Computed values

HgZnSe2 in I-42d was studied in r2SCAN+rVV10, where its m_e* equals 0.06 mₑ.